First-principles data

Compound; Case; Functional; Remark; Result
amorphous C96H54 (a-C:H, [H] = 36 at.%); one CO molecule, closest guest–host pair C···H at 1.85 Å, in one cell's bottleneck centred 1.78 Å from the nearest atom of the glass without the guest; r²SCAN+rVV10; "not checked against measurements; the glass is a bond-switching model; for the intact gas, which may also react with the glass; a lower path may be missing"; "percolation barrier for permeation through the glass, measured from the free gas 1.04 eV; bottleneck energy of the easiest diffusion path through the glass, relative to the most stable site 1.42 eV; ZPE correction to the activation energy of permeation 0.06 eV"
FSG (SiOF) with 7 at.% F (modeled as Si36F8O68); one H2 molecule, bottleneck of one cell, ring = 11 Si + 11 O, d(bottleneck center–nearest atom) = 2.19 Å in the unperturbed host, guest–host d_min = 2.29 Å for H···O; r²SCAN+rVV10; "not checked against measurements; the glass is a bond-switching model"; "percolation barrier for permeation through the glass, measured from the free gas 0.19 eV; bottleneck energy of the easiest diffusion path through the glass, relative to the most stable site 0.31 eV; ZPE correction to the activation energy of permeation 0.10 eV"
bond-switching model of amorphous SiO2 at normal density; one NH3 molecule, bottleneck of one cell, ring = 9 Si + 9 O, d(bottleneck center–nearest atom) = 2.46 Å in the unperturbed host, guest–host d_min = 2.33 Å for H···O; r²SCAN+rVV10; "not checked against measurements; the glass is a bond-switching model"; "percolation barrier for permeation through the glass, measured from the free gas 0.05 eV; bottleneck energy of the easiest diffusion path through the glass, relative to the most stable site 0.70 eV; ZPE correction to the activation energy of permeation 0.09 eV"
organosilica glass (SiCOH) with Si:CH3 = 3:2 (model composition Si27C18O45H54); one H2 molecule, at the bottleneck of one simulation cell, centered 1.9 Å from the nearest atom of the unperturbed glass, shortest guest–host contact H···H 2.34 Å; r²SCAN+rVV10; "not checked against measurements; the glass is a bond-switching model"; "percolation barrier for permeation through the glass, measured from the free gas 0.03 eV; bottleneck energy of the easiest diffusion path through the glass, relative to the most stable site 0.14 eV; ZPE correction to the activation energy of permeation 0.07 eV"
hydrogenated amorphous silicon carbon nitride (SiCN:H) with 39 at.% H (model composition Si36N22C28H54); one He atom, one cell's bottleneck, ring composition 13 Si, 10 C, 3 N, center 1.98 Å from the nearest unperturbed host atom, shortest guest–host distance 2.04 Å (He–H); PBE0-D3(BJ) on r²SCAN+rVV10 geometries; "not checked against measurements; the glass is a bond-switching model"; "percolation barrier for permeation through the glass, measured from the free gas 0.11 eV; bottleneck energy of the easiest diffusion path through the glass, relative to the most stable site 0.16 eV"
amorphous phosphosilicate with a 1:8 phosphorus-to-silicon atom ratio (represented by Si32P4O74); one CO2 molecule, bottleneck of one cell, ring = 10 Si + 10 O, d(bottleneck center–nearest atom) = 2.09 Å in the unperturbed host, guest–host d_min = 2.52 Å for C···O; r²SCAN+rVV10; "not checked against measurements; the glass is a bond-switching model"; "percolation barrier for permeation through the glass, measured from the free gas 0.64 eV; bottleneck energy of the easiest diffusion path through the glass, relative to the most stable site 1.19 eV; ZPE correction to the activation energy of permeation 0.05 eV"
vitreous Si2N2O; one He atom, at the bottleneck of one cell, ring of 5 Si, 4 N and 1 O atoms, centered 2.1 Å from the nearest atom of the unperturbed glass, shortest contact He–N 2.23 Å; rev-vdW-DF2 on r²SCAN+rVV10 geometries; "not checked against measurements; a learned potential made the glass"; "percolation barrier for permeation through the glass, measured from the free gas 0.92 eV; bottleneck energy of the easiest diffusion path through the glass, relative to the most stable site 0.89 eV"
organosilicate glass (SiCOH) with one methyl group to three Si (modelled as Si30C10O55H30); one NH3 molecule, at one cell's bottleneck, in a ring of 10 Si and 10 O atoms, centred 0.9 Å from the nearest atom of the undisturbed glass, closest contact H to O 2.10 Å; r²SCAN+rVV10; "not checked against measurements; the glass is a bond-switching model; a lower path may be missing"; "percolation barrier for permeation through the glass, measured from the free gas 0.29 eV; bottleneck energy of the easiest diffusion path through the glass, relative to the most stable site 0.74 eV; ZPE correction to the activation energy of permeation 0.10 eV"
sp²-hybridized amorphous BN; one Kr atom, at the bottleneck of one cell, in a ring of 8 B and 8 N atoms, centered 2.02 Å from the nearest atom of the unperturbed glass, shortest contact Kr–B 2.48 Å; r²SCAN on r²SCAN+rVV10 geometries; "not checked against measurements; the glass is a bond-switching model"; "percolation barrier for permeation through the glass, measured from the free gas 3.05 eV; bottleneck energy of the easiest diffusion path through the glass, relative to the most stable site 2.40 eV"
silicon oxycarbide (amorphous, 9 at% C, 0 at% H, model formula Si42C10O64); one H2O molecule, closest guest–host pair H···O at 1.69 Å, in one cell's bottleneck, bounded by a ring of 7 Si, 2 C and 5 O and centred 1.54 Å from the nearest atom of the glass without the guest; rev-vdW-DF2 on r²SCAN+rVV10 geometries; "not checked against measurements; the glass is a bond-switching model; for the intact gas, which may also react with the glass"; "percolation barrier for permeation through the glass, measured from the free gas 0.87 eV; bottleneck energy of the easiest diffusion path through the glass, relative to the most stable site 1.38 eV"
vitreous Si4O5N2; one NH3 molecule, diffusion bottleneck of a single cell, in an Si6N1O5 ring, centered 1.67 Å from the closest atom of the guest-free glass, closest contact d(H–O) = 1.78 Å; r²SCAN+rVV10; "not checked against measurements; a learned potential made the glass"; "percolation barrier for permeation through the glass, measured from the free gas 0.91 eV; bottleneck energy of the easiest diffusion path through the glass, relative to the most stable site 1.89 eV; ZPE correction to the activation energy of permeation 0.18 eV"
hydrogenated amorphous silicon nitride (SiN:H) with 20% H (modelled as Si44N62H26); one Ne atom, at one cell's bottleneck, in a ring of 6 Si and 6 N atoms, centred 1.66 Å from the nearest atom of the undisturbed glass, closest contact Ne to H 1.96 Å; rev-vdW-DF2 on r²SCAN+rVV10 geometries; "not checked against measurements; the glass is a bond-switching model"; "percolation barrier for permeation through the glass, measured from the free gas 1.84 eV; bottleneck energy of the easiest diffusion path through the glass, relative to the most stable site 1.73 eV"